Formula	Symmetry	Case	Theory	Remark	Surface energy σ [J/m²]
Ba$_{2}$Cu$_{2}$Cd$_{2}$S$_{5}$(100) surface	C2/m, no. 12	-	DFT (r2SCAN)	-	0.53
Fe$_{2}$NiGa(111) surface	F$\bar{4}$3m, no. 216	-	DFT (r2SCAN)	-	2.17
Ti$_{4}$TaN$_{4}$(310) surface	I4/m, no. 87	-	DFT (LDA)	-	2.04
Ba2CdAs2	Cmc21	(130) surface	r2SCAN+rVV10	-	0.68
Cs$_{3}$P$_{2}$I$_{9}$(20$\bar{2}$1) surface	P$\bar{3}$m1, no. 164	-	r2SCAN+rVV10	-	0.21
Ga$_{2}$AlN$_{3}$(132) surface	Imm2, no. 44	-	DFT (r2SCAN)	-	2.20
TaNbV$_{2}$Ni$_{2}$(113) surface	Amm2, no. 38	spin-unpolarized	DFT (r2SCAN)	-	2.84
CaCd4Te5	P3m1	(01-11) surface	r2SCAN+rVV10	perhaps lowered by a distortion	0.38
AuCa2N	Cmcm	(010) surface	DFT (r2SCAN)	-	0.64
Zr$_{2}$CoP(111) surface	P2$_{1}$/m, no. 11	-	DFT (r2SCAN)	-	1.68
Er3Pd8Sb4	Fm-3m	(111) surface	DFT (r2SCAN)	-	1.17
(100)-oriented double perovskite barium manganese tungstate surface	Fm-3m, #225	-	r2SCAN+U	-	1.17